DFT results

When Mg2NiO4 in Imma is calculated with r²SCAN+U, the ΔEf is -2.0 eV per atom.
When KScS2 in R-3m is calculated with r²SCAN+rVV10, the ΔEf is -2.1 eV per atom.